Computed values

bilayer of α-In2Se3-type Al2Te3 (fourfold side down) on α-In2Se3-type Al2Te3 (fourfold side up) in AcBbA CbBaC stacking, site letters run upward through the stack, cations lowercase and anions uppercase by LDA (remark: not checked against measurements) → energy relative to AcBbA BaAcB stacking -4.44 meV per unit cell, perpendicular distance between facing atomic planes of neighbouring layers 3.324 Å, interlayer shear phonon frequency with the layers treated as rigid 13.2 cm^-1, interlayer breathing frequency ω_LB in the rigid-layer model 20.7 cm^-1
bilayer of α-In2Se3-type In2Te3 (fourfold side down) on α-In2Se3-type In2Te3 (fourfold side up) midway between AcBbA BaAcB and AcBbA CbBaC stacking, site letters run upward through the stack, cations lowercase and anions uppercase by HSE06-D3(BJ) on r2SCAN+rVV10 geometries (remark: not checked against measurements; sensitive to the layer spacing, which this method didn't relax) → energy relative to AcBbA BaAcB stacking 30.85 meV per unit cell